Task: estimate the rev-vdW-DF2 on r2SCAN+rVV10 geometries result for one Bi atom on suspended single-layer h-BN with a double vacancy (remark: not checked against measurements; leaving the opening costs more).
Answer: trans-sheet penetration energy barrier measured from the as-landed position 2.63 eV

Task: estimate the r2SCAN+rVV10 result for one Sc atom on free-standing monolayer 1T-ZrS2 with one S vacancy in the upper face (remark: not checked against measurements; may not be converged; a trap on the path costs more to leave).
Answer: permeation barrier through the sheet from the upper side, relative to the adsorption site where the atom lands 1.51 eV and bottom-to-top penetration barrier (E_b) from the as-landed adsorbed state 1.61 eV

Task: estimate the HSE06+rVV10 on r2SCAN+rVV10 geometries result for one Na atom on free-standing monolayer h-BN with a divacancy (remark: not checked against measurements; leaving the opening costs more).
Answer: trans-sheet penetration energy barrier measured from the as-landed position 2.18 eV

Task: estimate the RPBE on r2SCAN+rVV10 geometries result for one K atom on a free-standing octahedral (1T) ZrS2 monolayer missing one S atom from the upper face and a nearest S atom from the lower face (remark: not checked against measurements; the empty opening is metastable).
Answer: trans-sheet penetration energy barrier measured from the as-landed position 2.10 eV and permeation barrier across the sheet, referenced to the lowest-energy site 2.58 eV